Ba₂HfFeO₆ (Fm3̄m) by CHGNet 0.3.0 (machine-learned potential) -> lowest optical phonon frequency at Γ (imaginary shown as negative) 93.16 cm-1
Ta₃CoBi (P2₁/m) by LDA -> D(E) averaged from about 0.2 eV below to about 0.2 eV above E_F 0.704 states/eV per atom
Ti₃Te₄ (R3̄), -2% biaxial strain in the (0001) plane by PBEsol -> energy relative to the unstrained structure 1.681 meV/atom, mean in-plane stress (negative in compression) -0.529 GPa
AlB₃NP₃ (Pm) by HSE06 -> computed band gap 0.00 eV
C₁₂H₁₆NiO₂S₈ (P1̄), at 2 GPa by r2SCAN+D3(BJ) (remark: without LO-TO splitting) -> highest Γ-point phonon frequency 3143 cm-1
AgInSe2 (Amm2) by v2-sregTM -> computed band gap 0.00 eV; vs expt.: AgInSe2 (chalcopyrite, I-42d): band gap 1.24 eV
BaAs (P63/mmc) by vdW-DF-C09 -> θ_D^el 193.4 K
AgCd2GaO4 (Fmm2) by SCAN -> R(589 nm) 13.56 %, refractive index n (λ = 589 nm) 2.046, optical extinction coefficient at a wavelength of 589 nm 0.436, refractive index n (λ = 193 nm) 1.911, optical extinction coefficient at a wavelength of 193 nm 0.592